r2SCAN+rVV10 run on free-standing Hf0.5Zr0.5O2 slab (parent phase: polar orthorhombic Pca21, orientation: (011), cation layers: 5), c-axis polarization, alternating hafnium and zirconium planes, uncovered surfaces (remark: the same calculation in HSE06 missed its lab check; it may have no barrier to the lower form; only metastable; the k-mesh can miss a band edge) finished: IP (bulk VBM, P⁺ surface) = 5.61 eV, ionization energy (IE) from the bulk VBM at the face with negative polarization charge = 7.03 eV
r2SCAN+rVV10 run on a free-standing (110) film of 4 cation layers cut from polar orthorhombic (Pca21) ZrO2, polar axis c, bare (remark: not checked against measurements; the k-mesh can miss a band edge) finished: mean ionization potential (IP) of the top and bottom surfaces = 6.00 eV, mean of the top- and bottom-surface EAs = 1.92 eV, calculated band gap (counting any surface states) = 4.09 eV
HSE06 on r2SCAN+rVV10 geometries run on unsupported 6-cation-layer HfO2 (100) slab cleaved from the antipolar Pbca phase, planes indexed using lattice constants 10.0, 5.2, 5.0 Å, after adsorption of 2 HCl on each face of the 26 Å² cell (remark: not checked against measurements; sensitive to the arrangement of H; the k-mesh can miss a band edge) finished: mean ionization potential (IP) of the top and bottom surfaces = 8.61 eV, mean of the top- and bottom-surface EAs = 3.49 eV, calculated band gap (counting any surface states) = 5.12 eV
one-shot HSE06 on r2SCAN+rVV10 orbitals and geometries run on free-standing slab model of the anatase (I41/amd) TiO2 (001) surface containing 6 cation layers, 2×2 cell, with 1 × (O replaced by 2 Cl) on each face per 57 Å² cell (remark: this method missed its lab check; the k-mesh can miss a band edge) finished: bulk-referenced ionization potential (average of the two surfaces) = 9.24 eV